* Ti4InAl3 (Cmmm): DFT-PBEsol cell volume per atom 16.4 Å³ per atom
* TiMoGe2 (P-6m2), ε_biax = +0.8% in the (0001) plane: DFT (LDA) computed band-gap energy 0.00 eV
* ordered CdS0.5Se0.5 (R3m): HSE06@PBE computed direct band gap 1.520 eV
* alpha-elemental tin: WC (remark: doubtful) DOS within ~0.2 eV of EF 0.099 states/eV per atom
* ordered HgSe0.4Te0.6 (Cm): r²SCAN+D4 (remark: doubtful: it includes the strain energy of another functional's geometry) heat of formation -0.19 eV atom⁻¹
* ZrTi4N5 (I4/m), -1.2% uniaxial strain along [100]: DFT-PBE unit-cell edge length c 4.355 Å, crystallographic density Dx 5.801 g/cm^3, avg. NN distance rNN 2.096 Å, shortest Ti–neighbor distance in the first coordination shell 2.066 Å, largest Ti–ligand distance in the first coordination shell 2.185 Å, strain averaged over the two transverse directions 0.246 %
* In2GaAs3 (I-4m2): DFT-PBE (remark: doubtful) Voigt–Reuss–Hill shear modulus 27.27 GPa, VRH Young's modulus 69.58 GPa, c11 90.74 GPa, c12 24.94 GPa, c13 38.71 GPa, c33 79.43 GPa
* ordered AlP0.5As0.5 (R3m): PET-OMAD-S (machine-learned potential) min. optical phonon freq. at Γ (imag. as negative) 79.69 cm-1
* Mo3Ir (Pmm2): DFT-PBEsol DOS within ~0.2 eV of EF 1.042 states/eV per atom, mean carrier speed at the Fermi energy 3.605 10⁵ m/s
* TiPt3S6Se2 (P3m1): GFN1-xTB (tight binding) DOS within ~0.4 eV of EF 0.621 states/eV per atom
* BaMg2Bi2 (P-3m1): HSE06@PBE computed direct band gap 1.059 eV
* CoCuInSb (Pmn21), ε_biax = +1.2% in the (001) plane: DFT-PBE lattice constant a 4.036 Å, lattice constant b 5.162 Å, unit-cell edge length c 7.046 Å, crystallographic density Dx 8.122 g/cm^3, avg. NN distance rNN 2.566 Å, shortest Sb–neighbor distance in the first coordination shell 2.585 Å
* Heusler LiNi2Sn, ε_biax = -1% in the (110) plane: DFT-r2SCAN DOS within ~0.2 eV of EF 0.589 states/eV per atom, mean carrier speed at the Fermi energy 5.492 10⁵ m/s, E(ε) − E(0) 1.825 meV per atom, average in-plane stress (tensile positive) -2.248 GPa
* TiTa (Pm-3m): PET-MAD-S 1.6 (machine-learned potential) heat of formation 0.09 eV atom⁻¹
* ordered HfSn0.5Ge0.5O4 (Cmm2): rSCAN cell volume per atom 11.5 Å³ per atom
* ordered In0.75Ga0.25Se0.75S0.25 (P3m1): DFT (LDA) conduction-band effective mass 0.08 m_e
* Cd2ZnSeTe2 (Imm2), +2.25% shear strain between [010] and [001]: PET-OMat-S (machine-learned potential) E(ε) − E(0) 1.059 meV per atom, shear stress 0.479 GPa
* ordered Ga0.5Al0.5Sb (P3m1): DFT-PBEsol Debye temperature from elastic constants 264.7 K
* Gd2Ni4Si5 (Cmcm): PBE+U net magnetic moment μ 1.33 μB per atom
* RhTe2 (rhodium ditelluride) (Pa-3): DFT (LDA) DOS within ~0.4 eV of EF 0.652 states/eV per atom
* AuCuIn (P63/mmc): DFT-PBEsol heat of formation -0.05 eV atom⁻¹
* GeSi5N8 (I-4): DFT-PBEsol (remark: without LO-TO splitting) highest Γ-point phonon frequency 935 cm-1
* Sr2ScNbO6 (P4/mmm): MACE-MPA-0 (machine-learned potential) cell volume per atom 13.8 Å³ per atom
* ordered NiGe0.5Si0.5 (Pmm2): DFT-PBE largest Si–ligand distance in the first coordination shell 2.773 Å